First-principles data

Crystal & Symmetry & Case & Functional & Result \\
\hline
hcp Co & - & substitutional Hf, 1 out of 36 & r2SCAN+rVV10 & density of states within about 0.4 eV of the Fermi level 0.846 states/eV per atom; spin polarisation near the Fermi level -66.57 %; largest spin moment on one atom 1.899 μB \\
Ba$_{5}$La$_{3}$S$_{8}$ & #166 & - & hybrid DFT (HSE06) & density of states within about 0.4 eV of the Fermi level 0.279 states/eV per atom \\